According to PBEsol, cubic perovskite cesium calcium fluoride (+3.38% shear strain between [110] and [001]) has a softest optical mode frequency at q = 0 (negative if unstable) of 77.35 cm^-1, an average electronic part of the relative permittivity of 2.399 and a mean long-wavelength refractive index of 1.549. At the r2SCAN level, hafnium mononitride (space group P63/mmc, No. 194) shows a calculated band gap of 0.00 eV. Experimentally, HfN (Fm-3m) has a band gap of 0 eV (a metal, no gap). According to HSE06@PBE, SnPtS2Se2 (space group P3m1) has a calculated smallest direct gap of 1.864 eV. According to rigid-ion Morse (force field), Zr2TiSiO8 (space group I-4m2) (+2% biaxial strain in the (001) plane, other dimensions held) has an energy relative to the unstrained structure of 15.91 meV atom⁻¹ and a mean in-plane stress (negative in compression) of 10.37 GPa. According to PBE, SnPb4SSe4 (space group I4mm) (+1% uniaxial strain along [100], other dimensions held) (remark: doubtful: the gap is so narrow that the bands may be crossed or inverted) has a calculated smallest direct gap of 0.085 eV. At the SCAN level, TaMoSe2Te2 (space group P-6m2, No. 187) shows a density of states N(E) averaged over approximately EF ± 0.2 eV of 0.777 states/eV per atom. At the PBEsol level, a sheet of WMoS2Te2 shows an electron effective mass m* of 0.49 m_e. According to PBE+U, Ag2CrSiO5 (space group P4/nmm, No. 129) has a unit-cell edge length a of 6.601 angstrom and a lattice parameter c of 5.256 angstrom. According to PBEsol, Cs4BiNbBr12 (space group R-3m) (on the lattice of Cs4BiNbI12) has a hole eff. mass (directional harmonic avg.) of 3.863 m_e. At the r2SCAN+D3(BJ) level, Au2Cu (space group P63/mmc, No. 194) shows a calculated band gap of 0.00 eV. At the PBE level, Zn2PbSn (space group Pm, No. 6) (+2% biaxial strain in the (001) plane) shows a density of states N(E) averaged over approximately EF ± 0.2 eV of 0.412 states/eV per atom, a ⟨vF⟩ of 10.68 10⁵ m/s, an energy relative to the unstrained structure of 3.287 meV atom⁻¹ and a mean in-plane stress (negative in compression) of 1.016 GPa. At the PBE level, TiMnCuAs (space group I41/amd, No. 141) shows a largest on-site spin moment of 2.900 μB. At the vdW-DF-C09 level, Ba3Ti2SnO9 (space group Pmm2, No. 25) (-0.8% uniaxial strain along [100]) shows a calculated band gap of 1.76 eV. At the PET-MAD-S 1.6 (machine-learned potential) level, YSc4GaN6 (space group Cmmm, No. 65) (+1.6% biaxial strain in the (010) plane, other dimensions held) shows an energy relative to the unstrained structure of 7.705 meV atom⁻¹ and a mean in-plane stress (negative in compression) of 6.324 GPa. According to PBEsol, Zn2In2O5 (space group P63/mmc, No. 194) (+2% biaxial strain in the (0001) plane) has a unit-cell edge length a of 3.504 angstrom, a lattice parameter c of 22.39 angstrom, a D_calc of 6.143 g/cm³, a ⟨dNN⟩ of 2.031 angstrom, a smallest first-neighbour distance of oxygen of 1.955 angstrom and a maximum distance from O to its first-shell neighbors of 2.160 angstrom. Measurements on unstrained Zn2In2O5 ((1,2)-type, P63/mmc) find a = 3.376, c = 23.15 Å. According to LDA, Ge3Si (space group C2/m, No. 12) (+1% uniaxial strain along [001]) has a softest optical mode frequency at q = 0 (negative if unstable) of 61.40 cm^-1. According to PBE, Ba2ZrTiO6 (space group P4mm, No. 99) (remark: doubtful: it includes the strain energy of another functional's geometry) has a ΔEf of -3.19 eV atom⁻¹. According to PBE, PtHg2 (space group Fm-3m, No. 225) has a bulk modulus of 81 GPa. According to PBEsol, CsRbPb2Sn2O7 (space group P3, No. 143) has a unit-cell edge length a of 6.171 angstrom, a lattice parameter c of 8.696 angstrom, a D_calc of 5.686 g/cm³, a ⟨dNN⟩ of 2.159 angstrom, a smallest first-neighbour distance of tin of 1.952 angstrom and a maximum distance from Sn to its first-shell neighbors of 1.965 angstrom. At the PET-OMat-S (machine-learned potential) level, TaRuNiAl (space group P4mm, No. 99) shows an elastic constant C44 of 74.92 GPa, a VRH Poisson's ratio of 0.360, an isotropic aggregate VP of 5.026 km/s, a vt (polycrystal) of 2.349 km/s and a θD from the mean sound velocity of 324.9 K. At the rSCAN level, T′-phase lanthanum cuprate (remark: doubtful) shows a density of states N(E) averaged over approximately EF ± 0.2 eV of 0.104 states/eV per atom. According to PBE, Li2TaNbO6 (space group R-3, No. 148) (+1.6% uniaxial strain along [1-100]) has an energy relative to the unstrained structure of 1.684 meV atom⁻¹ and an axial stress under uniaxial loading (tensile positive) of 3.381 GPa. At the PBEsol level, IrAgCu (space group P3m1, No. 156) (remark: doubtful) shows a ⟨vF⟩ of 3.826 10⁵ m/s. At the PBEsol level, K10N3Br (space group P-6m2) shows a D_calc of 1.702 g/cm³, a ⟨dNN⟩ of 2.876 angstrom, a unit-cell edge length a of 10.33 angstrom and a lattice parameter c of 5.410 angstrom.